Compound & Symmetry & Case & Theory & Remark & Result \\
\hline
cubic Ni & No. 225 & free-standing (111) slab, 0.2 nm thick,, 1-atom-thick layer & RPBE on rescaled PBEsol geometries & - & largest atomic moment, m_max 0.86 Bohr magnetons; signed sum of atomic magnetic moments in the 1-atom cell 0.86 Bohr magnetons \\
cubic Nb3Al & No. 223 & unsupported nanowire of diameter 0.59 nm with its axis along [100], made, wire stoichiometry Al2Nb6, 8 atoms in the 1D unit cell & PBEsol on rescaled r2SCAN geometries & functionals differ widely on its moments & largest atomic moment, m_max 0.06 Bohr magnetons; minimum local magnetic moment (negative if antiparallel to the largest) 0.00 Bohr magnetons; signed sum of atomic magnetic moments in the 8-atom cell 0.14 Bohr magnetons \\
hexagonal AlN & No. 186 & (10-10) cleavage through a layer of substitutional Si on N sites, wurtzite, 1.62 Si atoms/nm² (1 per 4 primitive surface cells), charge-neutral supercell, cleaved across an interlayer spacing of 1.79 Å, both faces terminated by Al and N & DFT (r2SCAN) & - & max. atomic magnetic moment (rigid opening displacement δ = 0.25 Å) 0.23 Bohr magnetons; max. atomic magnetic moment (rigid opening displacement δ = 0.45 Å) 0.23 Bohr magnetons; max. atomic magnetic moment (rigid opening displacement δ = 0.65 Å) 0.24 Bohr magnetons; max. atomic magnetic moment (rigid opening displacement δ = 0.9 Å) 0.24 Bohr magnetons; max. atomic magnetic moment (rigid opening displacement δ = 1.4 Å) 0.24 Bohr magnetons; max. atomic magnetic moment (rigid opening displacement δ = 2.2 Å) 0.27 Bohr magnetons \\
cubic CoSi2 & No. 225 & free-standing (100) slab, 1.24 nm thick,, 9 atomic layers, Si-terminated on both sides, ordered O adlayer of 7.1 atoms/nm² on the top surface & PBEsol on rescaled r2SCAN geometries & - & largest atomic moment, m_max 0.19 Bohr magnetons; minimum local magnetic moment (negative if antiparallel to the largest) 0.00 Bohr magnetons; signed sum of atomic magnetic moments in the 15-atom cell 0.33 Bohr magnetons \\
tetragonal Os2Al3 & No. 139 & unsupported nanowire of diameter 0.44 nm with its axis along [110], made, wire stoichiometry Al3Os2, 5 atoms in the 1D unit cell & RPBE on rescaled r2SCAN geometries & partly reconstructed from the ideal cut & largest atomic moment, m_max 0.16 Bohr magnetons; minimum local magnetic moment (negative if antiparallel to the largest) 0.03 Bohr magnetons; signed sum of atomic magnetic moments in the 5-atom cell 0.32 Bohr magnetons \\
cubic CoSi & No. 198 & free-standing (100) slab, 1.1 nm thick,, 20 atomic layers, both surfaces ending in Co/Si, truncated 0.87 Å above the next Co/Si layer, ordered top-side Cl adsorbate layer, 5.2 × 10¹⁴ atoms/cm² & DFT (r2SCAN) & magnetic here, unlike the bulk, perhaps spuriously; functionals differ widely on its moments & largest atomic moment, m_max 0.88 Bohr magnetons; minimum local magnetic moment (negative if antiparallel to the largest) -0.53 Bohr magnetons; signed sum of atomic magnetic moments in the 21-atom cell 0.00 Bohr magnetons \\
Fe & Im-3m & cleavage through a sheet of P on Fe sites in the (100) plane, 3.22 P per nm² or 1 per 4 primitive cells of the plane, neutral cell, cut between atomic planes 1.39 Å apart & DFT (PBEsol) & - & max. atomic magnetic moment (rigid opening displacement δ = 0.25 Å) 2.45 Bohr magnetons; max. atomic magnetic moment (rigid opening displacement δ = 0.45 Å) 2.56 Bohr magnetons; max. atomic magnetic moment (rigid opening displacement δ = 0.6 Å) 2.61 Bohr magnetons; max. atomic magnetic moment (rigid opening displacement δ = 0.65 Å) 2.62 Bohr magnetons; max. atomic magnetic moment (rigid opening displacement δ = 0.9 Å) 2.65 Bohr magnetons; max. atomic magnetic moment (rigid opening displacement δ = 1.4 Å) 2.79 Bohr magnetons \\
cubic Rh & No. 225 & unsupported nanowire of diameter 1.67 nm with its axis along [110], made, 43 atoms per unit cell & PBEsol on rescaled r2SCAN geometries & functionals differ widely on its moments & largest atomic moment, m_max 0.00 Bohr magnetons \\
cubic ScAl & No. 221 & unsupported nanowire of diameter 1.26 nm with its axis along [111], made, wire stoichiometry Al19Sc19, 38 atoms in the 1D unit cell & RPBE on rescaled r2SCAN geometries & partly reconstructed from the ideal cut; functionals differ widely on its moments & largest atomic moment, m_max 0.11 Bohr magnetons; minimum local magnetic moment (negative if antiparallel to the largest) -0.05 Bohr magnetons; signed sum of atomic magnetic moments in the 38-atom cell 1.57 Bohr magnetons \\
tetragonal Al3Zr & No. 139 & unsupported nanowire of diameter 0.62 nm with its axis along [100], made, D0_23, 7-atom axial repeat (Al5Zr2) & DFT (r2SCAN) & magnetic here, unlike the bulk, perhaps spuriously & largest atomic moment, m_max 0.70 Bohr magnetons; minimum local magnetic moment (negative if antiparallel to the largest) -0.07 Bohr magnetons; signed sum of atomic magnetic moments in the 7-atom cell 0.63 Bohr magnetons \\
cubic InAs & No. 216 & cleavage fracture on (111) planes, interlayer spacing 2.65 Å at the cut, In termination on one face and As on the other & DFT (r2SCAN) & may depend on the slab's thickness & maximum local magnetic moment at large rigid separation 0.32 Bohr magnetons \\
tetragonal Al3Hf & No. 139 & free-standing (112) slab, 0.23 nm thick,, D0_22 structure, 1 atomic layer thick & PBEsol on rescaled r2SCAN geometries & the relaxation wasn't fully converged; functionals differ widely on its moments & largest atomic moment, m_max 0.00 Bohr magnetons \\